DFT results

compound & symmetry & method & isotropic Eliashberg Tc [K] & expt. \\
\hline
LiMg6Ga & Amm2 & isotropic Eliashberg theory in PBEsol & 0.0 & - \\
LuMo2Ga4 & I4/mmm & isotropic Eliashberg theory in PBEsol & 0.3 & - \\
BaPdPbBi & Cmcm & isotropic Eliashberg theory in PBEsol & 1.7 & - \\
MgZr6CdAl2 & Cmmm & isotropic Eliashberg theory in r²SCAN & 2.0 & - \\
Ra3Au2 & P4/mbm & isotropic Eliashberg theory in PBEsol & 0.0 & - \\
BiPtTe & P3m1 & isotropic Eliashberg theory in PBEsol & 1.0 & BiPtTe (C2, Pa-3): superconducting temperature 1.15 K \\
perovskite SrPdH3 & - & isotropic Eliashberg theory in PBEsol & 0.0 & - \\
Y2H5 & P4/mmm & isotropic Eliashberg theory in PBEsol & 0.0 & - \\
LaRhSi3 & I4mm & isotropic Eliashberg theory in PBEsol & 0.9 & superconducting temperature 2.7 K (tI10 (BaNiSn3 type)) \\
LiRu2Rh2 & R-3m & isotropic Eliashberg theory in PBEsol & 0.0 & - \\
Zr2Ga & I4/mcm & isotropic Eliashberg theory in PBEsol & 1.6 & superconducting temperature 0.38 K (C16) \\
La2Cu & Pnma & isotropic Eliashberg theory in PBEsol & 4.1 & - \\
Mg3AgAl3Si2 & P-62m & isotropic Eliashberg theory in PBEsol & 0.3 & - \\
LiRh6B4 & P-6m2 & isotropic Eliashberg theory in PBEsol & 0.0 & - \\
ZrTi2Ga4 & I4/mmm & isotropic Eliashberg theory in r²SCAN & 0.6 & - \\
C14 Laves phase YbCd2 & - & isotropic Eliashberg theory in PBEsol & 0.0 & - \\